Q: What does r2SCAN give for CaCsH4Rb (space group I4mm, No. 107) ([100], [001] shear strain component = +4.5%)?
A: The lowest q = 0 optical phonon frequency ν_opt (minus sign if imaginary) is 53.50 cm⁻¹, the mean clamped-ion dielectric constant is 2.909 and the n∞ (orientational average) is 1.706.

Task: estimate the MACE-MPA-0 (machine-learned potential) result for In2NiPdTi2Zn2 (space group P-4m2, No. 115).
Answer: V/N 16 Å³/atom

Task: estimate the GW (G0W0 from r²SCAN) result for SrPb2SnTe4 (space group P4/mmm).
Answer: theoretical band-gap energy 0.8 eV

Task: estimate the LAK result for MoPd4 (space group R-3m, No. 166).
Answer: density of states within about 0.2 eV of the Fermi energy 0.753 states/eV per atom